Simulation summary

1. aqueous [OsO₄] complex, tetrahedral, singlet: ωB97M-V/SMD//B3LYP-D4 with no outer waters Os–oxo Wiberg bond index 1.40